Task: estimate the r²SCAN result for orthorhombic Ga₂PtLa (space group Cmcm).
Answer: bulk modulus 101 GPa